With r²SCAN ΔSCF on r²SCAN+rVV10 geometries, we obtain for an O atom (bonded to H and C, and to Mg of the surface; donating an H bond to O) of intact adsorbed hexafluoroacetylacetone (enol) on bare MgO (100) substrate (surface coverage 0.71 nm⁻²) (remark: its lab check passed, but had no case like this; at best metastable, as a reacted form is lower; a bond of the surface opens) a core-level O 1s binding energy (from the vacuum level of the adsorbate-free surface, calibrated to one measured line) of 536.92 eV, a core-level O 1s binding-energy shift (relative to the substrate's own line) of 3.05 eV, an initial-state part of the O 1s shift (relative to the substrate's own line) of 2.28 eV and a final-state (screening) part of the O 1s shift (relative to the substrate's own line) of 0.77 eV.